Calculated properties

CaY2ZrO6 in R3 by DFT-r2SCAN -> calculated E_gap 5.2 eV
triclinic K5Tl(CO3)Se3 in P-1 by DFT-HSE06 -> calculated E_gap 2.5 eV
monoclinic La3BiNSe in P21/m by DFT-HSE06 -> calculated E_gap 0.0 eV
trigonal cesium lanthanum magnesium iodide CsLaMgI6 in P312 by DFT-HSE06 -> calculated E_gap 4.2 eV
monoclinic PbAcO2F in P21/m by DFT-HSE06 -> calculated E_gap 3.6 eV
monoclinic barium copper tungsten oxide Ba2CuWO6 in C2/m by DFT-r2SCAN -> calculated E_gap 1.1 eV
tetragonal BaAuTeF in P4/nmm by DFT-HSE06 -> calculated E_gap 1.5 eV
LaAlTe3 in C2/m by DFT-HSE06 -> calculated E_gap 1.3 eV
orthorhombic ordered ScSb0.75As0.25 in Cmmm by DFT-HSE06 -> calculated E_gap 0.0 eV
PaSBr3 in C2/m by r2SCAN+rVV10 -> calculated E_gap 1.7 eV
NaAg2InCl6 in R3 by DFT-HSE06 -> calculated E_gap 3.5 eV
monoclinic Ba2Pt2In intermetallic in C2/c by DFT-r2SCAN -> calculated E_gap 0.0 eV